Q: What does PBEsol give for the (100) surface of Pt2GaSb [Pmn21] (3.8 Å film)?
A: The work function is 4.40 eV.

Task: estimate the rev-vdW-DF2 result for Ta₅AuS [F-43m].
Answer: density of states within about 0.4 eV of the Fermi level 0.574 states/eV per atom

Task: estimate the SCAN result for a (001) film of silver chloride (roughly 11 Å in thickness, outermost Ag sites occupied by Na).
Answer: electron affinity 2.75 eV

Task: estimate the SevenNet-l3i5+D3(BJ) (machine-learned potential) result for SnGeSi₂O₈ [C2].
Answer: energy of formation -2.11 eV/atom

Q: What does MS2 give for delta-Pd₂Al₃ [P-3m1]?
A: The density of states within about 0.4 eV of the Fermi level is 0.246 states/eV per atom.

Q: What does PBE give for a neutral native sulfur interstitial (Sᵢ) in Cd₂ZnSSe₂ [I-4m2] (30-site supercell, all Δμ = 0 relative to the elemental phases)?
A: The defect formation energy is 1.38 eV.

Q: What does PBEsol+D3 give for the (11-20) surface of Ga2NP [P3m1] (7.1 Å film) (remark: doubtful: it includes the strain energy of another functional's geometry)?
A: The surface energy is 0.67 J/m2.

Task: estimate the rev-vdW-DF2 result for the (110) NaCl-type potassium hydride surface (11.9 Å thin film).
Answer: electron affinity 1.34 eV